Relaxed structures from a DFT study of these cases:
- a Si dangling bond (backed by three N) with B in place of the Si near the interface of Si3N4 on the polar faces of GaN
- a Si dangling bond (backed by three N) near the interface of Si3N4 on the polar faces of GaN

They can include metastable forms and reference structures, such as a clean host or a free molecule. Learned potentials proposed many of the starting structures, and made any amorphous part.

A periodic cell (BGa75H20N146Si49, charge -2), relaxed in r2SCAN:
291
Lattice="11.4786 0 0 -0.4415 11.4701 0 -0.2932 -0.2245 23.9293" pbc="T T T"
H 7.231 10.3 0.01
N 10.171 1.223 0.419
N 0.043 6.628 0.522
N 9.179 4.401 0.665
N 1.691 0.425 0.819
N 6.993 1.959 0.77
N 3.84 2.709 0.825
N 0.763 3.561 0.822
N 6.133 4.975 0.758
N 3.062 5.772 0.844
N 2.17 8.852 0.821
N 10.542 9.629 0.768
N 4.308 11.081 0.763
N 8.305 7.353 0.913
N 5.266 8.072 0.883
N 7.418 10.398 0.997
Ga 8.738 2.49 1.25
Ga 10.139 7.833 1.343
Ga 9.236 10.97 1.311
Ga 6.534 0.272 1.448
Ga 3.374 0.894 1.448
Ga 0.405 1.67 1.353
Ga 5.696 3.162 1.406
Ga 10.947 4.87 1.413
Ga 4.752 6.257 1.416
Ga 1.788 7.024 1.362
Ga 0.843 10.179 1.384
Ga 2.584 4.085 1.458
Ga 7.85 5.558 1.456
Ga 3.919 9.333 1.486
Ga 7 8.61 1.556
N 0.357 1.737 3.326
N 8.792 2.505 3.261
N 10.966 4.828 3.331
N 1.694 7.086 3.342
N 10.107 7.845 3.302
N 9.22 10.936 3.286
N 6.532 0.196 3.395
N 3.474 0.945 3.395
N 5.653 3.257 3.361
N 2.569 4 3.398
N 7.873 5.55 3.373
N 4.813 6.314 3.381
N 3.909 9.362 3.403
N 0.815 10.121 3.353
N 7 8.612 3.456
Ga 1.681 0.448 3.989
Ga 10.089 1.236 3.985
Ga 7.014 1.995 3.966
Ga 3.9 2.732 4.026
Ga 0.8 3.506 3.997
Ga 9.21 4.265 3.984
Ga 6.103 5.027 4.021
Ga 3.022 5.804 3.988
Ga -0.053 6.598 4.011
Ga 8.353 7.335 4.016
Ga 2.121 8.859 4.019
Ga 10.529 9.645 3.975
Ga 7.458 10.427 4.008
Ga 5.228 8.082 4.058
Ga 4.343 11.155 4.055
N 7.005 1.987 5.934
N 9.214 4.275 5.936
N 10.53 9.646 5.936
N 1.688 0.457 5.96
N 10.092 1.223 5.951
N 3.901 2.743 5.977
N 0.809 3.51 5.954
N 6.113 5.033 5.963
N 3.02 5.804 5.951
N -0.066 6.581 5.959
N 8.341 7.343 5.957
N 5.225 8.095 5.991
N 2.13 8.873 5.968
N 7.452 10.413 5.959
N 4.341 11.159 5.998
Ga 6.559 0.209 6.602
Ga 3.444 0.966 6.625
Ga 0.377 1.731 6.626
Ga 8.763 2.492 6.588
Ga 5.672 3.244 6.597
Ga 2.574 4.022 6.606
Ga 10.979 4.788 6.594
Ga 7.884 5.553 6.568
Ga 4.782 6.301 6.604
Ga 1.709 7.085 6.597
Ga 10.102 7.876 6.601
Ga 7.003 8.624 6.579
Ga 3.892 9.371 6.615
Ga 0.809 10.152 6.625
Ga 9.216 10.912 6.61
N 8.755 2.5 8.546
N 7.876 5.569 8.509
N 1.712 7.092 8.543
N 6.993 8.628 8.526
N 6.544 0.197 8.567
N 3.442 0.972 8.586
N 0.385 1.732 8.605
N 5.662 3.242 8.552
N 2.573 4.022 8.57
N 10.989 4.795 8.552
N 4.782 6.295 8.554
N 10.105 7.905 8.555
N 3.887 9.36 8.559
N 0.818 10.154 8.603
N 9.213 10.912 8.574
Ga 9.202 4.303 9.132
Ga -0.059 6.605 9.147
Ga 8.333 7.358 9.127
Ga 5.232 8.088 9.146
Ga 10.084 1.23 9.201
Ga 6.99 1.981 9.193
Ga 3.895 2.755 9.222
Ga 0.826 3.517 9.249
Ga 6.124 5.023 9.159
Ga 3.007 5.805 9.205
Ga 2.129 8.861 9.233
Ga 7.444 10.399 9.188
Ga 4.316 11.145 9.176
Ga 1.701 0.45 9.294
Ga 10.545 9.68 9.288
N 8.342 7.379 11.048
N 10.06 1.246 11.146
N 9.192 4.344 11.063
N 6.138 4.996 11.111
N -0.065 6.638 11.074
N 5.244 8.054 11.088
N 4.273 11.098 11.122
N 6.99 1.962 11.167
N 3.897 2.764 11.191
N 2.997 5.807 11.157
N 2.142 8.832 11.199
N 7.433 10.393 11.159
N 1.722 0.441 11.306
N 0.821 3.533 11.256
N 10.557 9.744 11.331
Ga 6.482 0.15 11.711
Ga 8.77 2.566 11.704
Ga 10.952 4.873 11.662
Ga 7.866 5.627 11.718
Ga 4.792 6.258 11.702
Ga 10.088 7.906 11.741
Ga 6.998 8.593 11.711
Ga 3.503 0.974 11.849
Ga 5.676 3.233 11.783
Ga 1.665 7.053 11.834
Ga 3.927 9.286 11.759
Ga 0.341 1.72 11.867
Ga 2.594 4.057 11.927
Ga 9.13 10.998 11.874
Ga 0.923 10.108 12.022
H 0.172 1.559 13.409
N 6.089 -0.066 13.535
H 3.981 1.205 13.52
N 8.933 2.953 13.561
N 10.775 5.203 13.606
N 8.066 5.774 13.643
N 4.995 6.108 13.602
N 9.983 7.82 13.646
N 6.975 8.277 13.607
N 5.578 3.167 13.848
N 2.942 4.27 13.806
N 1.381 7.122 13.773
N 4.048 8.672 13.764
N 8.998 0.005 13.961
H -0.029 4.54 14.012
N 1.574 9.808 13.988
H 6.545 3.391 14.1
Si 9.131 4.571 14.094
H 4.253 9.614 14.134
Si 8.39 7.412 14.157
Si 5.485 7.607 14.198
Si 4.557 4.645 14.342
Si -0.244 6.837 14.293
H 0.428 2.664 14.446
Si 5.474 1.285 14.491
Si 2.375 8.329 14.499
H 9.298 10.973 14.494
Si 6.929 11.184 14.624
Si 8.787 1.715 14.718
N 7.19 1.376 15.247
N 0.541 3.391 15.162
Si 2.168 3.894 15.269
Si 0.884 10.585 15.268
N 1.504 0.795 15.507
N 10.656 10.632 15.685
N 3.357 2.718 15.845
N 9.179 4.319 15.764
N 4.619 0.412 15.907
N 10.069 1.833 15.914
N 5.684 7.632 15.913
N 8.453 7.835 15.87
N 6.57 10.166 15.925
N 4.708 4.819 16.076
N -0.435 6.771 16.054
Si 10.596 3.454 16.172
N 2.795 8.034 16.19
Si -0.126 0.799 16.27
Si 3.007 1.155 16.282
H 8.987 5.087 16.395
N 1.951 5.246 16.405
Si 7.027 8.582 16.428
Si 4.372 7.919 16.91
N 1.272 10.024 16.919
Si 5.258 10.854 16.917
H 6.397 2.011 16.994
Si 4.544 3.322 16.956
Si 9.745 7.552 16.959
Si 3.456 5.377 17.197
Si 0.496 5.747 17.154
Si -0.386 10.191 17.306
N 4.247 9.563 17.548
N 11.071 4.211 17.606
Si 2.506 9.161 17.605
N 5.704 2.336 17.678
N 2.583 1.338 17.929
N -0.168 0.323 17.996
N 10.286 8.908 17.959
N 4.08 6.678 18.097
N 7.097 8.754 18.133
N 6.87 0.111 18.163
N 3.515 3.983 18.187
N 9.319 6.437 18.189
H 2.026 0.607 18.342
H 8.715 2.167 18.642
N 0.61 6.755 18.581
Si 2.691 2.718 18.929
Si 7.378 10.345 18.87
Si 10.059 3.913 19.03
Si 5.946 1.29 19.131
N 9.613 2.237 19.116
B 8.301 5.98 19.123
N 8.379 4.566 19.333
N 2.124 8.835 19.338
Si 10.346 0.708 19.408
Si 10.594 6.528 19.395
N 8.98 10.679 19.508
Si 6.565 8.065 19.675
Si 10.117 9.307 19.661
Si 4.289 6.269 19.816
N 5.02 -0.061 19.948
Si 1.62 7.259 19.941
N 1.319 3.021 19.952
N 3.84 2.287 20.107
N 10.951 4.977 20.066
N 7.576 6.774 20.147
N 5.417 4.912 20.157
N 6.441 2.536 20.308
N 2.576 5.849 20.258
N 4.955 7.884 20.267
N 6.667 9.707 20.302
Si 7.09 4.156 20.395
N 9.93 7.786 20.354
N 2.166 0.311 20.5
Si 1.14 4.641 20.607
N -0.009 9.896 20.596
Si 1.738 10.057 20.578
Si 4.92 3.359 20.743
Si 3.803 0.728 20.785
Si 4.822 9.714 20.785
Si 1.143 1.591 21.037
N 10.997 0.942 21.102
H -0.359 10.728 21.09
Si 8.713 7.337 21.47
H 0.192 8.223 21.527
N 0.729 7.356 21.554
N 3.167 9.864 21.652
Si 7.269 10.066 21.905
N 8.379 0.254 22.137
N 7.357 4.341 22.152
N 0.788 4.815 22.311
N 9.565 6.005 22.344
N 8.171 8.689 22.306
N 4.531 3.621 22.398
N 5.547 10.135 22.387
H 7.591 0.775 22.545
N 4.093 0.928 22.461
Si 9.818 1.243 22.497
N 1.684 2.29 22.521
N 10.122 3.025 22.5
H 5.462 6.109 22.559
Si -0.144 6.226 22.649
Si 8.965 4.384 22.825
Si 5.785 4.72 22.945
Si 4.068 10.815 22.948
Si 3.438 2.394 23.038
Si 0.383 3.338 23.034
H 1.933 8.626 23.728
H 10.197 9.395 23.675
H 7.95 7.288 23.833
H 5.011 7.897 23.792

A periodic cell (BGa75H20N146Si49), relaxed in r2SCAN:
291
Lattice="11.4786 0 0 -0.4415 11.4701 0 -0.2932 -0.2245 23.9293" pbc="T T T"
H 7.237 10.304 0.022
N 10.166 1.229 0.449
N 0.039 6.625 0.543
N 9.183 4.401 0.684
N 1.69 0.429 0.841
N 6.999 1.962 0.795
N 3.846 2.711 0.838
N 0.766 3.563 0.835
N 6.131 4.98 0.771
N 2.17 8.854 0.832
N 10.543 9.633 0.782
N 4.312 11.085 0.774
N 3.061 5.774 0.865
N 8.308 7.352 0.927
N 5.268 8.076 0.896
N 7.422 10.401 1.009
Ga 8.743 2.497 1.254
Ga 10.138 7.836 1.347
Ga 9.236 10.97 1.318
Ga 6.533 0.271 1.45
Ga 0.409 1.677 1.362
Ga 5.697 3.168 1.41
Ga 10.953 4.87 1.417
Ga 4.753 6.261 1.42
Ga 1.788 7.026 1.368
Ga 0.845 10.18 1.389
Ga 3.379 0.896 1.45
Ga 2.587 4.082 1.464
Ga 7.848 5.559 1.46
Ga 3.921 9.336 1.491
Ga 7.003 8.612 1.559
N 0.357 1.74 3.338
N 8.797 2.503 3.271
N 10.968 4.831 3.338
N 10.107 7.845 3.309
N 9.221 10.936 3.297
N 6.534 0.195 3.402
N 3.475 0.946 3.402
N 5.656 3.259 3.369
N 2.571 4 3.407
N 7.875 5.548 3.381
N 4.814 6.316 3.388
N 1.693 7.088 3.353
N 3.91 9.363 3.411
N 0.815 10.122 3.362
N 7.003 8.611 3.463
Ga 1.683 0.449 3.989
Ga 10.093 1.235 3.993
Ga 7.013 1.995 3.962
Ga 3.901 2.732 4.028
Ga 0.803 3.508 3.999
Ga 9.211 4.266 3.983
Ga 6.102 5.029 4.022
Ga 3.024 5.805 3.986
Ga -0.052 6.6 4.017
Ga 8.352 7.334 4.017
Ga 2.122 8.86 4.023
Ga 10.531 9.645 3.977
Ga 7.457 10.426 4.008
Ga 5.229 8.083 4.059
Ga 4.344 11.156 4.056
N 7.005 1.987 5.932
N 9.213 4.274 5.934
N 10.527 9.646 5.937
N 1.685 0.456 5.961
N 10.091 1.223 5.957
N 3.899 2.742 5.978
N 0.806 3.51 5.954
N 6.112 5.032 5.963
N 3.018 5.805 5.95
N -0.069 6.582 5.963
N 8.341 7.344 5.958
N 5.224 8.095 5.993
N 2.127 8.875 5.971
N 7.452 10.414 5.959
N 4.34 11.159 6
Ga 6.557 0.208 6.6
Ga 3.443 0.965 6.623
Ga 0.377 1.731 6.626
Ga 8.761 2.492 6.588
Ga 5.67 3.243 6.593
Ga 2.574 4.023 6.603
Ga 10.977 4.789 6.594
Ga 7.882 5.553 6.566
Ga 4.78 6.3 6.602
Ga 1.708 7.085 6.597
Ga 10.101 7.877 6.605
Ga 7.002 8.624 6.579
Ga 3.891 9.37 6.615
Ga 0.806 10.15 6.624
Ga 9.214 10.911 6.612
N 8.755 2.498 8.54
N 5.662 3.237 8.544
N 10.987 4.792 8.546
N 7.875 5.567 8.502
N 4.782 6.29 8.549
N 1.71 7.09 8.539
N 6.992 8.627 8.522
N 6.543 0.194 8.561
N 3.44 0.968 8.578
N 0.384 1.729 8.599
N 2.571 4.02 8.561
N 10.104 7.905 8.554
N 3.885 9.356 8.554
N 0.812 10.149 8.596
N 9.211 10.909 8.572
Ga 9.2 4.302 9.131
Ga -0.06 6.602 9.147
Ga 8.33 7.355 9.126
Ga 5.229 8.084 9.143
Ga 10.081 1.228 9.198
Ga 6.988 1.979 9.188
Ga 3.892 2.752 9.218
Ga 0.827 3.516 9.246
Ga 6.123 5.018 9.158
Ga 3.006 5.802 9.204
Ga 2.127 8.859 9.23
Ga 7.439 10.397 9.19
Ga 4.312 11.142 9.176
Ga 1.702 0.444 9.287
Ga 10.54 9.68 9.29
N 8.338 7.378 11.041
N 10.057 1.244 11.138
N 9.19 4.343 11.054
N 6.133 4.986 11.108
N 2.994 5.806 11.15
N -0.069 6.636 11.067
N 5.239 8.05 11.08
N 4.268 11.094 11.111
N 6.986 1.962 11.155
N 3.888 2.759 11.173
N 0.818 3.53 11.244
N 2.136 8.831 11.19
N 7.424 10.394 11.157
N 1.711 0.43 11.271
N 10.547 9.743 11.324
Ga 6.469 0.155 11.711
Ga 8.766 2.566 11.699
Ga 10.949 4.87 11.665
Ga 7.862 5.624 11.719
Ga 4.788 6.253 11.703
Ga 10.083 7.898 11.744
Ga 6.992 8.588 11.709
Ga 5.661 3.219 11.774
Ga 1.662 7.05 11.834
Ga 3.924 9.284 11.755
Ga 3.484 0.966 11.864
Ga 0.343 1.714 11.858
Ga 2.594 4.054 11.926
Ga 9.119 11.002 11.873
Ga 0.92 10.106 12.017
H 3.767 1.122 13.445
H 0.2 1.524 13.395
N 6.092 -0.015 13.54
N 8.933 2.952 13.55
N 10.774 5.202 13.599
N 8.065 5.773 13.636
N 5.003 6.101 13.597
N 9.981 7.821 13.642
N 6.974 8.28 13.6
N 4.045 8.676 13.748
N 2.94 4.276 13.799
N 1.378 7.123 13.763
N 9.018 -0.011 13.928
N 5.569 3.131 13.86
H -0.031 4.538 14.014
N 1.554 9.812 13.969
H 6.541 3.379 14.084
Si 9.131 4.571 14.092
H 4.249 9.614 14.13
Si 8.388 7.413 14.159
Si 5.483 7.606 14.195
Si 4.548 4.646 14.35
Si -0.245 6.836 14.295
H 0.435 2.666 14.452
Si 2.369 8.333 14.491
H 9.314 10.963 14.481
Si 5.584 1.319 14.565
Si 6.95 11.167 14.61
Si 8.823 1.712 14.709
N 0.54 3.401 15.156
N 7.243 1.365 15.267
Si 2.165 3.904 15.268
Si 0.88 10.591 15.264
N 1.513 0.799 15.507
N 10.654 10.644 15.686
N 3.358 2.734 15.844
N 9.18 4.318 15.758
N 4.647 0.449 15.896
N 10.091 1.834 15.895
N 5.681 7.639 15.906
N 8.451 7.832 15.869
N 6.579 10.166 15.918
N 4.707 4.829 16.078
N -0.437 6.77 16.052
Si 10.596 3.456 16.173
N 2.793 8.044 16.178
Si -0.112 0.807 16.275
Si 3.016 1.17 16.274
H 8.969 5.076 16.395
N 1.951 5.255 16.402
Si 7.027 8.581 16.43
Si 4.368 7.929 16.903
N 1.267 10.024 16.911
Si 5.27 10.864 16.918
H 6.445 2.066 17.045
Si 4.543 3.335 16.965
Si 9.745 7.553 16.961
Si 3.452 5.386 17.201
Si 0.497 5.75 17.157
Si -0.389 10.199 17.308
N 4.242 9.578 17.532
N 11.076 4.202 17.61
Si 2.503 9.169 17.603
N 5.705 2.357 17.691
N 2.601 1.34 17.927
N -0.157 0.34 18.003
N 10.28 8.915 17.959
N 4.076 6.69 18.097
N 7.095 8.759 18.134
N 6.858 0.113 18.166
N 3.51 3.993 18.193
N 9.322 6.437 18.192
H 2.048 0.604 18.338
N 0.612 6.766 18.581
Si 2.702 2.716 18.936
Si 7.376 10.354 18.872
Si 10.066 3.914 19.03
Si 5.934 1.3 19.138
N 9.623 2.245 19.143
B 8.31 5.984 19.134
N 2.129 8.843 19.34
Si 10.354 0.707 19.414
H 8.634 2.225 19.378
N 8.395 4.575 19.363
Si 10.599 6.531 19.398
N 8.982 10.687 19.513
Si 6.568 8.07 19.677
Si 10.119 9.309 19.664
Si 4.286 6.279 19.819
Si 1.621 7.267 19.944
N 5.028 -0.067 19.963
N 1.341 3.018 19.975
N 3.877 2.277 20.092
N 10.965 4.984 20.068
N 5.417 4.919 20.169
N 7.578 6.778 20.156
N 6.471 2.546 20.316
N 2.576 5.857 20.265
N 4.958 7.891 20.27
N 6.676 9.71 20.309
Si 7.087 4.191 20.408
N 9.933 7.788 20.359
N 2.172 0.316 20.508
Si 1.148 4.645 20.612
N -0.004 9.898 20.597
Si 1.742 10.06 20.583
Si 3.811 0.726 20.794
Si 4.935 3.359 20.751
Si 4.827 9.713 20.792
N 11.005 0.924 21.142
Si 1.148 1.587 21.056
H -0.357 10.723 21.102
Si 8.716 7.341 21.475
H 0.19 8.229 21.538
N 0.729 7.364 21.571
N 3.17 9.865 21.664
Si 7.275 10.063 21.912
N 8.386 0.256 22.154
N 7.355 4.357 22.171
N 0.793 4.818 22.323
N 8.179 8.689 22.325
N 4.535 3.62 22.407
N 9.568 6.007 22.358
N 5.555 10.133 22.401
N 4.098 0.93 22.472
Si 9.821 1.245 22.507
N 1.688 2.288 22.543
N 10.122 3.025 22.521
H 7.593 0.774 22.553
H 5.448 6.12 22.578
Si -0.143 6.226 22.651
Si 8.966 4.389 22.835
Si 3.442 2.395 23.046
Si 0.389 3.343 23.041
Si 5.78 4.73 22.952
Si 4.073 10.815 22.951
H 1.934 8.626 23.74
H 10.19 9.395 23.69
H 7.956 7.29 23.845
H 5.014 7.901 23.805

A periodic cell (BGa75H20N146Si49, charge +2), relaxed in r2SCAN:
291
Lattice="11.4786 0 0 -0.4415 11.4701 0 -0.2932 -0.2245 23.9293" pbc="T T T"
H 7.233 10.303 0.019
N 10.164 1.229 0.441
N 0.035 6.627 0.54
N 9.18 4.399 0.68
N 6.994 1.961 0.789
N 3.844 2.712 0.834
N 0.761 3.564 0.835
N 6.129 4.979 0.762
N 2.169 8.856 0.824
N 10.539 9.634 0.774
N 4.307 11.086 0.773
N 1.686 0.441 0.886
N 3.053 5.773 0.904
N 8.303 7.352 0.922
N 5.265 8.077 0.888
N 7.418 10.401 1.006
Ga 8.737 2.498 1.258
Ga 10.128 7.84 1.349
Ga 9.23 10.969 1.318
Ga 0.382 1.692 1.374
Ga 5.699 3.17 1.413
Ga 10.944 4.872 1.421
Ga 4.771 6.266 1.419
Ga 1.768 7.041 1.378
Ga 0.836 10.166 1.388
Ga 6.535 0.269 1.454
Ga 3.398 0.902 1.462
Ga 2.576 4.061 1.472
Ga 7.847 5.56 1.461
Ga 3.921 9.336 1.493
Ga 7.001 8.613 1.56
N 0.355 1.74 3.339
N 8.794 2.503 3.267
N 10.965 4.831 3.337
N 1.692 7.088 3.35
N 10.106 7.847 3.306
N 9.22 10.937 3.293
N 6.532 0.197 3.4
N 3.472 0.947 3.404
N 5.654 3.258 3.367
N 2.569 4.004 3.406
N 7.872 5.548 3.377
N 4.808 6.315 3.379
N 3.908 9.364 3.408
N 0.815 10.126 3.353
N 7 8.611 3.461
Ga 1.68 0.451 3.997
Ga 10.085 1.234 3.995
Ga 7.012 1.994 3.967
Ga 3.903 2.734 4.032
Ga 0.798 3.511 4.004
Ga 9.207 4.267 3.985
Ga 6.102 5.028 4.022
Ga 3.022 5.807 3.995
Ga -0.058 6.601 4.019
Ga 8.35 7.334 4.018
Ga 2.123 8.864 4.024
Ga 10.527 9.646 3.977
Ga 7.455 10.425 4.009
Ga 5.228 8.085 4.059
Ga 4.346 11.155 4.06
N 7.004 1.988 5.933
N 9.212 4.275 5.933
N 10.528 9.648 5.933
N 1.685 0.457 5.962
N 10.091 1.224 5.955
N 3.897 2.743 5.978
N 0.807 3.51 5.955
N 6.11 5.034 5.961
N 3.018 5.805 5.951
N -0.069 6.582 5.961
N 8.341 7.344 5.956
N 5.222 8.095 5.99
N 2.125 8.875 5.968
N 7.452 10.414 5.957
N 4.339 11.16 5.999
Ga 6.558 0.208 6.6
Ga 3.443 0.965 6.624
Ga 0.376 1.731 6.628
Ga 8.761 2.493 6.588
Ga 5.671 3.244 6.594
Ga 2.572 4.024 6.605
Ga 10.975 4.79 6.593
Ga 7.882 5.554 6.564
Ga 4.78 6.301 6.604
Ga 1.707 7.086 6.598
Ga 10.099 7.878 6.602
Ga 7.002 8.624 6.576
Ga 3.891 9.37 6.613
Ga 0.805 10.151 6.625
Ga 9.214 10.911 6.61
N 8.756 2.498 8.54
N 5.662 3.238 8.546
N 10.988 4.792 8.546
N 7.876 5.567 8.501
N 1.711 7.089 8.54
N 6.993 8.626 8.519
N 6.543 0.194 8.561
N 3.441 0.969 8.58
N 0.386 1.729 8.601
N 2.572 4.02 8.565
N 4.782 6.29 8.551
N 10.105 7.905 8.552
N 3.886 9.357 8.553
N 0.814 10.151 8.597
N 9.213 10.91 8.57
Ga 9.2 4.301 9.128
Ga -0.06 6.602 9.143
Ga 8.33 7.355 9.121
Ga 5.232 8.085 9.139
Ga 10.083 1.228 9.196
Ga 6.991 1.978 9.184
Ga 3.893 2.752 9.214
Ga 0.826 3.516 9.243
Ga 6.125 5.019 9.152
Ga 3.007 5.803 9.2
Ga 2.128 8.859 9.224
Ga 7.442 10.396 9.182
Ga 4.314 11.142 9.171
Ga 1.703 0.446 9.286
Ga 10.541 9.679 9.282
N 8.34 7.378 11.04
N 10.062 1.246 11.138
N 9.192 4.341 11.054
N 6.137 4.988 11.108
N -0.067 6.636 11.067
N 5.242 8.049 11.08
N 4.271 11.094 11.11
N 6.989 1.959 11.156
N 3.891 2.759 11.179
N 0.821 3.532 11.248
N 2.998 5.805 11.156
N 2.138 8.83 11.188
N 7.429 10.392 11.152
N 1.717 0.433 11.279
N 10.549 9.742 11.321
Ga 6.476 0.15 11.699
Ga 8.77 2.565 11.696
Ga 10.949 4.871 11.658
Ga 7.867 5.624 11.709
Ga 4.795 6.254 11.694
Ga 10.084 7.9 11.735
Ga 6.996 8.59 11.702
Ga 3.925 9.282 11.742
Ga 5.67 3.22 11.76
Ga 1.662 7.051 11.822
Ga 3.493 0.963 11.857
Ga 0.344 1.715 11.859
Ga 2.597 4.051 11.907
Ga 9.124 11.002 11.86
Ga 0.918 10.106 11.999
H 0.201 1.538 13.4
N 6.101 -0.03 13.532
H 3.825 1.138 13.452
N 8.929 2.952 13.552
N 10.77 5.203 13.598
N 8.062 5.776 13.635
N 5.007 6.098 13.601
N 9.981 7.816 13.64
N 6.973 8.285 13.601
N 4.045 8.67 13.748
N 2.959 4.28 13.816
N 1.386 7.109 13.765
N 9.022 -0.01 13.929
N 5.578 3.131 13.865
H -0.038 4.536 14.006
N 1.549 9.796 13.967
H 6.555 3.367 14.08
Si 9.128 4.569 14.091
H 4.25 9.611 14.122
Si 8.386 7.416 14.159
Si 5.485 7.614 14.194
Si -0.247 6.83 14.293
Si 4.586 4.639 14.361
Si 5.584 1.309 14.534
H 0.44 2.673 14.452
Si 2.374 8.329 14.482
H 9.319 10.961 14.474
Si 6.957 11.159 14.604
Si 8.824 1.707 14.704
N 0.539 3.409 15.16
N 7.238 1.358 15.261
Si 2.15 3.926 15.286
Si 0.871 10.579 15.258
N 1.508 0.79 15.499
N 10.648 10.638 15.682
N 3.336 2.75 15.848
N 9.178 4.323 15.762
N 4.649 0.465 15.892
N 10.085 1.837 15.906
N 5.683 7.635 15.907
N 8.452 7.83 15.871
N 6.579 10.164 15.918
N 4.724 4.823 16.089
N -0.432 6.775 16.054
Si 10.594 3.462 16.177
N 2.801 8.038 16.18
Si -0.121 0.8 16.275
Si 3.007 1.167 16.259
H 8.966 5.086 16.392
N 1.958 5.269 16.415
Si 7.029 8.578 16.431
Si 4.376 7.925 16.907
N 1.262 10.013 16.904
Si 5.279 10.872 16.909
H 6.428 2.042 17.038
Si 4.545 3.334 16.966
Si 9.745 7.551 16.961
Si 3.465 5.391 17.209
Si 0.491 5.758 17.163
Si -0.394 10.19 17.303
N 4.231 9.587 17.513
N 11.076 4.216 17.612
Si 2.494 9.166 17.606
N 5.686 2.323 17.688
N 2.588 1.344 17.912
N -0.159 0.323 18.002
N 10.28 8.907 17.962
N 4.083 6.693 18.104
N 7.086 8.757 18.136
N 6.863 0.113 18.167
N 3.511 3.989 18.191
N 9.328 6.44 18.201
H 1.978 0.63 18.286
N 0.614 6.761 18.592
H 8.702 2.173 18.702
Si 2.695 2.71 18.935
Si 7.376 10.347 18.877
Si 10.066 3.913 19.039
Si 5.928 1.276 19.149
N 9.623 2.239 19.129
B 8.31 5.981 19.133
N 8.39 4.569 19.346
N 2.13 8.84 19.339
Si 10.348 0.706 19.414
Si 10.6 6.532 19.407
N 8.979 10.682 19.511
Si 6.569 8.068 19.681
Si 10.115 9.312 19.661
Si 4.294 6.279 19.826
Si 1.625 7.264 19.948
N 5.023 -0.08 19.962
N 1.341 3.018 19.978
N 3.872 2.268 20.083
N 10.971 4.979 20.075
N 5.422 4.915 20.16
N 7.584 6.779 20.158
N 6.447 2.542 20.298
N 2.582 5.854 20.268
N 4.958 7.888 20.275
N 6.673 9.707 20.313
Si 7.098 4.165 20.403
N 9.929 7.79 20.365
N 2.166 0.313 20.499
Si 1.16 4.645 20.619
N -0.008 9.892 20.601
Si 1.738 10.058 20.582
Si 4.92 3.362 20.742
Si 3.803 0.718 20.79
Si 4.825 9.701 20.802
N 10.995 0.937 21.123
Si 1.142 1.582 21.051
H -0.364 10.715 21.107
Si 8.711 7.337 21.485
H 0.191 8.229 21.539
N 0.72 7.356 21.563
N 3.163 9.863 21.663
Si 7.273 10.063 21.916
N 8.379 0.255 22.155
N 7.356 4.337 22.161
N 0.798 4.815 22.328
N 8.175 8.687 22.328
N 4.525 3.619 22.399
N 9.568 6 22.354
N 5.55 10.129 22.402
N 4.092 0.926 22.467
Si 9.809 1.248 22.501
N 1.678 2.273 22.546
N 10.123 3.025 22.515
H 7.588 0.77 22.565
H 5.456 6.113 22.564
Si -0.147 6.223 22.657
Si 8.964 4.383 22.836
Si 5.784 4.724 22.945
Si 3.441 2.39 23.045
Si 0.379 3.336 23.043
Si 4.071 10.812 22.954
H 1.934 8.625 23.732
H 10.181 9.393 23.682
H 7.948 7.292 23.842
H 5.015 7.907 23.797
